Calculated properties

formula	symmetry	system	functional	result
In2GaAs2Sb	P3m1	(11-20) surface, 6.5 Å film	DFT (PBEsol)	mean NN distance 2.579 angstrom; film thickness (nucleus to nucleus) 5.251 angstrom; shortest interatomic distance 2.429 angstrom
CdCl2-type CdBr2	No. 166	2D form, thickness of 3 layers	r2SCAN+D3(BJ)	mean NN distance 2.784 angstrom; thickness d from the bottommost to the topmost atom 15.78 angstrom; average layer-to-layer distance 6.324 angstrom